compound	space group	theory	result
L10 PdCd	-	r2SCAN+rVV10	density 10.93 g/cm³; energy above competing phases -60 meV/atom; cohesive energy 3.36 eV/atom; states at Fermi level 0.23 per eV per atom
MgIn2Ga	P2_1/m, No. 11	DFT (r2SCAN)	density 5.79 g/cm³; energy above competing phases 27 meV/atom; cohesive energy 2.42 eV/atom; states at Fermi level 0.35 per eV per atom
BaPt2O5	C2/c, No. 15	DFT (r2SCAN)	density 8.11 g/cm³; energy above competing phases 32 meV/atom; cohesive energy 4.74 eV/atom
Ag2ZnRuO4	C2/c	DFT (r2SCAN)	density 7.32 g/cm³; energy above competing phases 9 meV/atom; cohesive energy 4.02 eV/atom; states at Fermi level 0.03 per eV per atom
SrNi2C2	Pm, No. 6	DFT (r2SCAN)	density 4.88 g/cm³; energy above competing phases 138 meV/atom; cohesive energy 5.28 eV/atom; states at Fermi level 0.24 per eV per atom
PbSn3Se4	Pm-3m, No. 221	r2SCAN+rVV10	density 6.67 g/cm³; energy above competing phases 37 meV/atom; cohesive energy 3.53 eV/atom; states at Fermi level 0.01 per eV per atom
MgC	P2_1/m, No. 11	r2SCAN+rVV10	density 1.98 g/cm³; energy above competing phases 49 meV/atom; cohesive energy 4.71 eV/atom; states at Fermi level 0.21 per eV per atom
ScSb3Te6	Pm	r2SCAN+rVV10	density 6.03 g/cm³; energy above competing phases 3 meV/atom; cohesive energy 3.22 eV/atom